Simulation summary

orthorhombic BaAu2SiSe4 (I222, No. 23)
functional: MACE-MPA-0 (machine-learned potential)
lowest ω_opt(Γ) (< 0 if imaginary): 16.59 cm-1

rhombohedral Sc-Au-Ag-Cd compound Sc4AuAg2Cd (R-3m, No. 166)
functional: HSE06
lowest ω_opt(Γ) (< 0 if imaginary): 40.84 cm-1

orthorhombic nickel tantalum oxide (NiTa2O6) (Cmmm, No. 65)
functional: MACE-MPA-0 (machine-learned potential)
remark: not the ground state
lowest ω_opt(Γ) (< 0 if imaginary): 28.16 cm-1

C20H14N2S6 (P21/c), at 3 GPa
functional: PET-MAD-S 1.6+D3(BJ) (machine-learned potential)
lowest ω_opt(Γ) (< 0 if imaginary): 45.11 cm-1

orthorhombic Fe-Co-Pd-Ni compound Fe2Co3PdNi2 (Cmmm, No. 65)
functional: PBEsol
lowest ω_opt(Γ) (< 0 if imaginary): 137.7 cm-1

tetragonal copper mercury germanide (Cu9Hg2Ge) (P4/mmm, No. 123)
functional: PBEsol
lowest ω_opt(Γ) (< 0 if imaginary): 62.67 cm-1

Sr2Sc2O5 (P4/mmm)
functional: PBEsol
lowest ω_opt(Γ) (< 0 if imaginary): -44.56 cm-1
average electronic part of the relative permittivity: 4.338
static refractive index n(0) averaged over directions: 2.083
Δn (ne − no): -0.054

monoclinic manganese rhenium boride (MnReB8) (P2/m, No. 10)
functional: PET-OMat-S (machine-learned potential)
lowest ω_opt(Γ) (< 0 if imaginary): 219.4 cm-1

monoclinic PbSnSb2O8 (C2/m, No. 12)
functional: MACE-MPA-0 (machine-learned potential)
lowest ω_opt(Γ) (< 0 if imaginary): 34.37 cm-1

rhombohedral Pb4SnSTe4 (R-3m, No. 166)
functional: PET-OMAD-S (machine-learned potential)
lowest ω_opt(Γ) (< 0 if imaginary): 31.29 cm-1

wurtzite InSb (P63mc)
functional: PET-OMat-S+D3(BJ) (machine-learned potential)
lowest ω_opt(Γ) (< 0 if imaginary): 20.92 cm-1

monoclinic C34H28N4 (C2/m, No. 12), at 1.5 GPa
functional: HSE06+D3(BJ)
lowest ω_opt(Γ) (< 0 if imaginary): 34.01 cm-1

Fe3Co2PtNi2 (Fmmm)
functional: PET-OMat-S (machine-learned potential)
lowest ω_opt(Γ) (< 0 if imaginary): 92.00 cm-1

tetragonal barium lead chloride (BaPbCl4) (P4/mmm, No. 123)
functional: LDA
lowest ω_opt(Γ) (< 0 if imaginary): 50.86 cm-1

trigonal ordered AlP0.5As0.5 (P-3m1, No. 164)
functional: PET-OMat-S (machine-learned potential)
lowest ω_opt(Γ) (< 0 if imaginary): 32.61 cm-1

tetragonal ordered SrSn0.5Ge0.5P2 (I-4, No. 82)
functional: PBEsol
lowest ω_opt(Γ) (< 0 if imaginary): 56.65 cm-1